DFT results

At the DFT (r2SCAN) level, the (101) surface of K3OBr (P4/mbm) (10.6 Å film) shows a surface formation energy of 0.35 J m-2.